At the r2SCAN + SOC level, Cu₃VTe₂S₂ (Cmm2, No. 35) (remark: The undoped crystal's own electrons and holes change the coefficient by 10 μV/K or more up to 10¹⁸ per cm³ at 600 K and up to 10¹⁹ at 900 K, and the second set's often at heavier doping and lower temperature too. Those values hang on the gap, and on giving electrons and holes the same relaxation time. r2SCAN usually makes a gap too narrow) shows an intrinsic σ/τ along the a axis at 600 K of 0.019 ×10¹⁸ per Ω m s, an intrinsic σ/τ along the a axis at 900 K of 0.29 ×10¹⁸ per Ω m s, a b-axis electrical conductivity per relaxation time σ/τ of the undoped material at 600 K of 0.014 ×10¹⁸ per Ω m s, a b-axis electrical conductivity per relaxation time σ/τ of the undoped material at 900 K of 0.24 ×10¹⁸ per Ω m s, an intrinsic electrical conductivity in the c direction divided by the relaxation time at 600 K of 0.010 ×10¹⁸ per Ω m s and an intrinsic electrical conductivity in the c direction divided by the relaxation time at 900 K of 0.15 ×10¹⁸ per Ω m s.

At the HSE06 + SOC level, hole transport in BaGa₂Se₄ (Cccm, No. 66) shows a Seebeck coefficient at 900 K and a carrier concentration of 1e+18 cm⁻³ of 701 μV K⁻¹, a Seebeck coefficient at 900 K and a carrier concentration of 1e+19 cm⁻³ of 503 μV K⁻¹, a Seebeck coefficient at 900 K and a carrier concentration of 1e+20 cm⁻³ of 309 μV K⁻¹ and a Seebeck coefficient at 900 K and a carrier concentration of 1e+21 cm⁻³ of 128 μV K⁻¹.

According to r²SCAN, BeSeO3·H2O (P212121) has an average Be vibrational frequency ωav of 659 cm-1, an average H vibrational frequency ωav of 1670 cm-1, an average Se vibrational frequency ωav of 262 cm-1 and an average O vibrational frequency ωav of 460 cm-1.

According to r²SCAN, SrO₂ (C2/c, No. 15) has a frequency of the strongest IR mode of 242 cm-1, an IR intensity of the most intense mode of 220 km/mol, a ΣI_IR of 778 km/mol and a highest LO frequency of the IR-active modes of 411 cm-1.